Computed values

NbSe₁₀Ta₄ (R3m) by r2SCAN+rVV10 -> Ta spin moment magnitude (with SOC) 0.35 Bohr magnetons, Nb spin moment magnitude (with SOC) 0.56 Bohr magnetons, total spin moment (SOC included) 3.64 μB per formula unit
BaCl₈Tl₂U (Pmmm) by r2SCAN+rVV10 -> U spin moment magnitude (with SOC) 1.80 Bohr magnetons, total spin moment (SOC included) 1.91 μB per formula unit
V4WRu3 (Pmmm) by r2SCAN -> W spin moment magnitude (with SOC) 0.15 Bohr magnetons, total spin moment (SOC included) 1.31 μB per formula unit
Tl2CuCoO4 (Fddd) by r2SCAN+U+rVV10 -> Co spin moment magnitude (with SOC) 1.70 Bohr magnetons
NpO₆Rb₂Y₂ (C2/m) by r2SCAN+U -> Np spin moment magnitude (with SOC) 2.46 Bohr magnetons
CoPt₂Ti (P4/mmm) by r2SCAN -> Co spin moment magnitude (with SOC) 1.73 Bohr magnetons
AgCm₂Cl₈ (C2/m) by r2SCAN+rVV10 -> Ag spin moment magnitude (with SOC) 0.34 Bohr magnetons, magnitude of the Cm spin magnetic moment with spin-orbit coupling 6.53 Bohr magnetons, total spin moment (SOC included) 12.68 μB per formula unit
C₂O₆PtYb (P1̄) by r2SCAN -> Yb spin moment magnitude (with SOC) 0.22 Bohr magnetons, Pt spin moment magnitude (with SOC) 0.17 Bohr magnetons, total spin moment (SOC included) 0.09 μB per formula unit
Ba₂InO₆Pt (R3̄m) by r2SCAN -> Pt spin moment magnitude (with SOC) 0.26 Bohr magnetons, total spin moment (SOC included) 0.77 μB per formula unit
WCrAsO (P4/nmm) by r2SCAN -> Cr spin moment magnitude (with SOC) 2.66 Bohr magnetons
Ce₃Pb₂Sn₅ (Cmmm) by r2SCAN -> Ce spin moment magnitude (with SOC) 0.94 Bohr magnetons, total spin moment (SOC included) 2.91 μB per formula unit
Mn₂Te₆TiTl₂ (C2/m) by r2SCAN+rVV10 -> Mn spin moment magnitude (with SOC) 4.11 Bohr magnetons, Ti spin moment magnitude (with SOC) 0.43 Bohr magnetons, total spin moment (SOC included) 8.38 μB per formula unit
CrHf₅Ru₄ (Pmma) by r2SCAN -> Cr spin moment magnitude (with SOC) 2.19 Bohr magnetons
CoPd₂Pt₂ (I4/mmm) by r2SCAN -> Co spin moment magnitude (with SOC) 2.25 Bohr magnetons, Pd spin moment magnitude (with SOC) 0.22 Bohr magnetons, Pt spin moment magnitude (with SOC) 0.35 Bohr magnetons, total spin moment (SOC included) 3.23 μB per formula unit
Br₈PuRb₃Tl₃ (R3̄m) by r2SCAN+U -> Pu spin moment magnitude (with SOC) 5.37 Bohr magnetons, total spin moment (SOC included) 5.79 μB per formula unit
B₂Fe₂Ta (I4/mmm) by r2SCAN -> Fe spin moment magnitude (with SOC) 2.18 Bohr magnetons, total spin moment (SOC included) 4.34 μB per formula unit